formula; space group; case; theory; remark; result
Zr3TiAg2Cu2; I4mm; -; GGA-PBEsol; -; "longitudinal speed of sound in a polycrystal 4.953 km/s; transverse speed of sound in a polycrystal 2.533 km/s; elastic Debye temperature 326.1 K"
InSe; C2/m; -1.5% axial strain in the [001] direction; rVV10; doubtful: it relaxed to a cell whose proportions differ from the given one's by over 8%; volume 28 Å³/atom
Ba2CdO3; Immm; -; mTASK; -; calculated smallest direct gap 3.411 eV
PtCuAl6; P4/mmm; -; MACE-MPA-0 (machine-learned potential); -; bulk modulus 113 GPa